DFT results

DFT-PBEsol predicts that rhombohedral Mg₂CdZnO₄ (R3m, No. 160) (+3% uniaxial strain along [0001]) has a mean transverse strain of -0.739 %.